Calculated properties

B2GP-PLYP-D3(BJ)//ωB97X-D3(BJ) predicts that gaseous Mo(OH)4 (name: tetrahydroxomolybdenum) (remark: not checked against measurements; a ground state's spin is unsure) has an AEA of 0.77 eV and a vertical detachment energy (VDE) of the anion of 2.08 eV.
ωB97M-V//ωB97X-D3(BJ) gives gaseous HfCl3(OMe2) (name: trichloro(dimethyl ether)hafnium) (remark: not checked against measurements) an AEA of 0.79 eV.
r2SCAN-D4//ωB97X-D3(BJ) gives gaseous FeCpEt(CO) (name: carbonyl(cyclopentadienyl)(ethyl)iron) (remark: not checked against measurements; the double hybrid and the other functionals disagree; a ground state's spin is unsure) an adiabatic electron affinity including structural rearrangement of the anion of 1.05 eV.
ωB97M-V//ωB97X-D3(BJ) gives gaseous FeH(CO)3 (name: tricarbonylhydridoiron) (remark: not checked against measurements; the double hybrid and the other functionals disagree; a ground state's spin is unsure) an AEA of 1.53 eV.
B2GP-PLYP-D3(BJ)//ωB97X-D3(BJ) gives gaseous Ni(dmamp) (name: (1-dimethylamino-2-methyl-2-propoxo)nickel) (remark: not checked against measurements; spin-contaminated; an electronic state is unsure; a ground state's spin is unsure) an AEA of 0.50 eV.
CCSD(T)//ωB97X-D3(BJ) predicts that gaseous Cu(CO) (name: carbonylcopper) (remark: not checked against measurements; a ground state's spin is unsure) has an AEA (anion consists of loosely bound fragments) of 0.87 eV and a vertical detachment energy of the anion (weakly bound fragments) of 1.27 eV.
ωB97M-V//ωB97X-D3(BJ) predicts that gaseous WCl4(NHMe2) (name: tetrachloro(dimethylamine)tungsten) (remark: not checked against measurements) has an AEA of 2.14 eV.
ωB97M-V//ωB97X-D3(BJ) predicts that gaseous TiCl2(OAc) (name: (acetato)dichlorotitanium) (remark: not checked against measurements) has an AEA of 1.49 eV.
PBE0-D3(BJ)//ωB97X-D3(BJ) gives gaseous TiCp(OMe)2 (name: (cyclopentadienyl)dimethoxotitanium) (remark: not checked against measurements; a ground state's spin is unsure; more diffuse functions might bind the anion more; the ion is at best metastable) an AEA of -0.17 eV and a vertical detachment energy (VDE) of the anion of -0.05 eV.
ωB97M-V//ωB97X-D3(BJ) gives gaseous WO(OH) (name: hydroxooxotungsten) (remark: not checked against measurements; a ground state's spin is unsure) an AEA of 1.54 eV and a vertical detachment energy (VDE) of the anion of 1.65 eV.
ωB97M-V//ωB97X-D3(BJ) predicts that gaseous ZnEt(OEt) (name: ethoxo(ethyl)zinc) (remark: not checked against measurements; the ion is at best metastable) has an AEA of -0.13 eV and a vertical detachment energy (VDE) of the anion of 0.76 eV.
ωB97M-V//ωB97X-D3(BJ) gives gaseous SiCl3OSiCl2 (remark: not checked against measurements) an AEA of 3.17 eV.
B2GP-PLYP-D3(BJ)//ωB97X-D3(BJ) predicts that gaseous PhOMe (name: anisole) (remark: not checked against measurements; the ion is at best metastable) has an AEA (anion consists of loosely bound fragments) of -0.32 eV.
ωB97M-V//ωB97X-D3(BJ) gives gaseous C6H6N (SMILES [NH]c1ccccc1) (remark: not checked against measurements) an AEA of 1.56 eV.
CCSD(T)//ωB97X-D3(BJ) predicts that gaseous CoCp (name: (cyclopentadienyl)cobalt) (remark: not checked against measurements; a structure keeps a stray imaginary mode) has an AEA of 0.79 eV and a vertical detachment energy (VDE) of the anion of 0.92 eV.
ωB97M-V//ωB97X-D3(BJ) gives gaseous SnH3(NiPr2) (name: (diisopropylamido)trihydridotin) (remark: not checked against measurements; the ion is at best metastable) an AEA of -0.29 eV and a vertical detachment energy (VDE) of the anion of 1.24 eV.
r2SCAN-D4//ωB97X-D3(BJ) gives gaseous PtI2 (name: platinum diiodide) (remark: not checked against measurements) an AEA of 3.24 eV.
PBE0-D3(BJ)//ωB97X-D3(BJ) gives gaseous Al(Me-amd) (name: (N,N'-dimethylacetamidinato)aluminium) (remark: not checked against measurements; the ion is at best metastable; a dipole-bound anion wouldn't show in this basis) an AEA of -0.23 eV.
r2SCAN-D4//ωB97X-D3(BJ) gives gaseous HfCp2H (name: bis(cyclopentadienyl)hydridohafnium) (remark: not checked against measurements; a ground state's spin is unsure; more diffuse functions might bind the anion more) an AEA of 0.32 eV and a vertical detachment energy (VDE) of the anion of 0.36 eV.
ωB97M-V//ωB97X-D3(BJ) predicts that gaseous GeCl3(NMe3) (name: trichloro(trimethylamine)germanium) (remark: not checked against measurements) has an AEA (anion consists of loosely bound fragments) of 3.34 eV.
ωB97M-V//ωB97X-D3(BJ) gives gaseous MoO2Br (name: bromodioxomolybdenum) (remark: not checked against measurements; a ground state's spin is unsure) an AEA of 2.66 eV and a vertical detachment energy (VDE) of the anion of 3.01 eV.
ωB97M-V//ωB97X-D3(BJ) gives gaseous SeO2F2 (name: difluorodioxoselenium) an AEA of 2.91 eV.
ωB97M-V//ωB97X-D3(BJ) gives gaseous CH3C(CH2)2 (remark: not checked against measurements) an AEA of 0.50 eV.
ωB97M-V//ωB97X-D3(BJ) predicts that gaseous Cr(CO)5 (name: pentacarbonylchromium) (remark: not checked against measurements) has an AEA of 1.89 eV and a vertical detachment energy (VDE) of the anion of 2.21 eV.
B2GP-PLYP-D3(BJ)//ωB97X-D3(BJ) predicts that gaseous SbCl2 (name: antimony dichloride) (remark: not checked against measurements; a ground state's spin is unsure) has an AEA of 1.82 eV and a vertical detachment energy (VDE) of the anion of 1.91 eV.
PBE0-D3(BJ)//ωB97X-D3(BJ) predicts that gaseous Mo(Me-amd) (name: (N,N'-dimethylacetamidinato)molybdenum) (remark: not checked against measurements; a ground state's spin is unsure) has an AEA of 0.46 eV and a vertical detachment energy (VDE) of the anion of 0.66 eV.
ωB97M-V//ωB97X-D3(BJ) gives gaseous HfF4(OMe2) (name: (dimethyl ether)tetrafluorohafnium) (remark: not checked against measurements; the ion is at best metastable; a dipole-bound anion wouldn't show in this basis) an AEA of -0.34 eV.
r2SCAN-D4//ωB97X-D3(BJ) predicts that gaseous RhCp(CO)(PMe3) (name: carbonyl(cyclopentadienyl)(trimethylphosphine)rhodium) (remark: not checked against measurements; the ion is at best metastable; a dipole-bound anion wouldn't show in this basis) has an AEA of 0.05 eV.
ωB97M-V//ωB97X-D3(BJ) gives gaseous Si(nBu)Cl3 (name: butyltrichlorosilane) an AEA of 0.26 eV.
B2GP-PLYP-D3(BJ)//ωB97X-D3(BJ) gives gaseous TiF2(NMe2) (name: (dimethylamido)difluorotitanium) (remark: not checked against measurements; a ground state's spin is unsure) an AEA of 0.43 eV and a vertical detachment energy (VDE) of the anion of 1.13 eV.
r2SCAN-D4//ωB97X-D3(BJ) gives gaseous AlMe2(NEtMe) (name: (ethylmethylamido)dimethylaluminium) (remark: not checked against measurements; the ion is at best metastable) an AEA of -0.05 eV and a vertical detachment energy (VDE) of the anion of 0.56 eV.
ωB97M-V//ωB97X-D3(BJ) gives gaseous SnCl2(NHtBu) (name: (tert-butylamido)dichlorotin) (remark: not checked against measurements) an AEA of 3.36 eV.